gas-phase protolysis WH2Cp2 + (CH3)2NNH2 → WH(CH3N(CH3)NH)Cp2 + H2 by transition-state theory with Eckart tunneling on PBE0-D3(BJ)//ωB97X-D3(BJ) (remark: the same calculation in ωB97M-V missed its lab check on rates) -> log10 of the rate constant in cm³ molecule⁻¹ s⁻¹ (100 °C, high-pressure limit) -51.8, log10 of the rate constant in cm³ molecule⁻¹ s⁻¹ (200 °C, high-pressure limit) -44.1, log10 of the rate constant in cm³ molecule⁻¹ s⁻¹ (300 °C, high-pressure limit) -39.0, log10 of the rate constant in cm³ molecule⁻¹ s⁻¹ (400 °C, high-pressure limit) -35.4
the gas-phase ligand exchange Ti(CH3)I3 + Al(CH3)3 → Ti(CH3)2I2 + Al(CH3)2I by transition-state theory with Eckart tunneling on PBE0-D3(BJ)//ωB97X-D3(BJ) (remark: not checked against measurements; a lower saddle may exist; overstated, as the saddle lies below the reactants) -> log10 of the rate constant in cm³ molecule⁻¹ s⁻¹ (100 °C, high-pressure limit) -14.0, log10 of the rate constant in cm³ molecule⁻¹ s⁻¹ (200 °C, high-pressure limit) -14.2, log10 of the rate constant in cm³ molecule⁻¹ s⁻¹ (300 °C, high-pressure limit) -14.3, log10 of the rate constant in cm³ molecule⁻¹ s⁻¹ (400 °C, high-pressure limit) -14.4
gas-phase oxidative addition Ir(hfac)(CO) + N2H4 → Ir(hfac)(NH2)2(CO), hfac: hexafluoroacetylacetonate by transition-state theory with Eckart tunneling on r²SCAN-D4//ωB97X-D3(BJ) (remark: the same calculation in ωB97M-V missed its lab check on rates; spin-contaminated; overstated, as the saddle lies below the reactants; may be far slower at low pressure) -> log10 of the rate constant in cm³ molecule⁻¹ s⁻¹ (100 °C, high-pressure limit) -9.4, log10 of the rate constant in cm³ molecule⁻¹ s⁻¹ (200 °C, high-pressure limit) -9.5, log10 of the rate constant in cm³ molecule⁻¹ s⁻¹ (300 °C, high-pressure limit) -10.0, log10 of the rate constant in cm³ molecule⁻¹ s⁻¹ (400 °C, high-pressure limit) -10.5
gas-phase abstraction Ir(Me-amd)(CO)₂ + CH₃ → Ir(CH₃NC(CH₂)NCH₃)(CO)₂ + CH₄, Me-amd: N,N'-dimethylacetamidinate by transition-state theory with Eckart tunneling on PW6B95-D3(BJ)//ωB97X-D3(BJ) (remark: not checked against measurements) -> log10 of the rate constant in cm³ molecule⁻¹ s⁻¹ (100 °C, high-pressure limit) -17.2, log10 of the rate constant in cm³ molecule⁻¹ s⁻¹ (200 °C, high-pressure limit) -16.5, log10 of the rate constant in cm³ molecule⁻¹ s⁻¹ (300 °C, high-pressure limit) -16.0, log10 of the rate constant in cm³ molecule⁻¹ s⁻¹ (400 °C, high-pressure limit) -15.6
protolytic elimination of HBr from Ta(OH)Br₄ + H₂O to form Ta(OH)₂Br₃ in the gas phase by transition-state theory with Eckart tunneling on CCSD(T)//ωB97X-D3(BJ) (remark: the same calculation in ωB97M-V missed its lab check on rates; its basis overbinds saddles with such heavy atoms, so the barrier is probably too low) -> log10 of the rate constant in cm³ molecule⁻¹ s⁻¹ (100 °C, high-pressure limit) -14.5, log10 of the rate constant in cm³ molecule⁻¹ s⁻¹ (200 °C, high-pressure limit) -14.3, log10 of the rate constant in cm³ molecule⁻¹ s⁻¹ (300 °C, high-pressure limit) -14.2, log10 of the rate constant in cm³ molecule⁻¹ s⁻¹ (400 °C, high-pressure limit) -14.0
protolytic elimination of CH₃OH from Si(NH₂)₃(OCH₃) + NH₃ to form Si(NH₂)₄ in the gas phase by transition-state theory with Eckart tunneling on ωB97M-V//ωB97X-D3(BJ) (remark: this method missed its lab check on rates) -> log10 of the rate constant in cm³ molecule⁻¹ s⁻¹ (100 °C, high-pressure limit) -30.6, log10 of the rate constant in cm³ molecule⁻¹ s⁻¹ (200 °C, high-pressure limit) -27.2, log10 of the rate constant in cm³ molecule⁻¹ s⁻¹ (300 °C, high-pressure limit) -25.0, log10 of the rate constant in cm³ molecule⁻¹ s⁻¹ (400 °C, high-pressure limit) -23.3
bimolecular oxidative-addition reaction between Ru(CH₂CHCHCH₂)(CO)₂(g) and CH₃CH₂I(g) producing Ru(CH₂CHCHCH₂)(C₂H₅)I(CO)₂(g) by transition-state theory with Eckart tunneling on PBE0-D3(BJ)//ωB97X-D3(BJ) (remark: the same calculation in ωB97M-V missed its lab check on rates; may be far slower at low pressure; backside and radical paths weren't searched) -> log10 of the rate constant in cm³ molecule⁻¹ s⁻¹ (100 °C, high-pressure limit) -23.5, log10 of the rate constant in cm³ molecule⁻¹ s⁻¹ (200 °C, high-pressure limit) -21.9, log10 of the rate constant in cm³ molecule⁻¹ s⁻¹ (300 °C, high-pressure limit) -20.8, log10 of the rate constant in cm³ molecule⁻¹ s⁻¹ (400 °C, high-pressure limit) -20.1
the gas-phase protolysis Al(CH3CH(CH3)O)(CH3)(OH) + H2O → Al(CH3CH(CH3)O)(OH)2 + CH4 by transition-state theory with Eckart tunneling on PBE0-D3(BJ)//ωB97X-D3(BJ) (remark: the same calculation in ωB97M-V missed its lab check on rates) -> log10 of the rate constant in cm³ molecule⁻¹ s⁻¹ (100 °C, high-pressure limit) -12.9, log10 of the rate constant in cm³ molecule⁻¹ s⁻¹ (200 °C, high-pressure limit) -13.1, log10 of the rate constant in cm³ molecule⁻¹ s⁻¹ (300 °C, high-pressure limit) -13.1, log10 of the rate constant in cm³ molecule⁻¹ s⁻¹ (400 °C, high-pressure limit) -13.2
protolytic elimination of CH₄ from Pt(CH₃)₂(CO)₂ + CH₃OH to form Pt(CH₃O)(CH₃)(CO)₂ in the gas phase by transition-state theory with Eckart tunneling on r²SCAN-D4//ωB97X-D3(BJ) (remark: the same calculation in ωB97M-V missed its lab check on rates) -> log10 of the rate constant in cm³ molecule⁻¹ s⁻¹ (100 °C, high-pressure limit) -33.4, log10 of the rate constant in cm³ molecule⁻¹ s⁻¹ (200 °C, high-pressure limit) -29.6, log10 of the rate constant in cm³ molecule⁻¹ s⁻¹ (300 °C, high-pressure limit) -27.0, log10 of the rate constant in cm³ molecule⁻¹ s⁻¹ (400 °C, high-pressure limit) -25.1
the gas-phase protolysis GaF3 + CH3C(O)OH → Ga(CH3C(O)O)F2 + HF by transition-state theory with Eckart tunneling on r²SCAN-D4//ωB97X-D3(BJ) (remark: the same calculation in ωB97M-V missed its lab check on rates; in ωB97M-V at 300 °C it's limited by collisions, so only an upper bound; overstated, as the saddle lies below the reactants) -> log10 of the rate constant in cm³ molecule⁻¹ s⁻¹ (100 °C, high-pressure limit) -9.5, log10 of the rate constant in cm³ molecule⁻¹ s⁻¹ (200 °C, high-pressure limit) -9.4, log10 of the rate constant in cm³ molecule⁻¹ s⁻¹ (300 °C, high-pressure limit) -9.4, log10 of the rate constant in cm³ molecule⁻¹ s⁻¹ (400 °C, high-pressure limit) -9.4
gas-phase protolysis Ru(C2H5)Cp(CO)2 + PH3 → Ru(PH2)Cp(CO)2 + C2H6 by transition-state theory with Eckart tunneling on r²SCAN-D4//ωB97X-D3(BJ) (remark: the same calculation in ωB97M-V missed its lab check on rates; part of the path wasn't followed, so the barrier may be higher) -> log10 of the rate constant in cm³ molecule⁻¹ s⁻¹ (100 °C, high-pressure limit) -37.2, log10 of the rate constant in cm³ molecule⁻¹ s⁻¹ (200 °C, high-pressure limit) -32.2, log10 of the rate constant in cm³ molecule⁻¹ s⁻¹ (300 °C, high-pressure limit) -28.9, log10 of the rate constant in cm³ molecule⁻¹ s⁻¹ (400 °C, high-pressure limit) -26.5
the gas-phase addition CrO2Cl2 + SiH2Cl2 → CrO(SiH2ClO)Cl3 by transition-state theory with Eckart tunneling on PW6B95-D3(BJ)//ωB97X-D3(BJ) (remark: not checked against measurements; part of the path wasn't followed, so the barrier may be higher; may be far slower at low pressure) -> log10 of the rate constant in cm³ molecule⁻¹ s⁻¹ (100 °C, high-pressure limit) -30.3, log10 of the rate constant in cm³ molecule⁻¹ s⁻¹ (200 °C, high-pressure limit) -27.0, log10 of the rate constant in cm³ molecule⁻¹ s⁻¹ (300 °C, high-pressure limit) -24.9, log10 of the rate constant in cm³ molecule⁻¹ s⁻¹ (400 °C, high-pressure limit) -23.4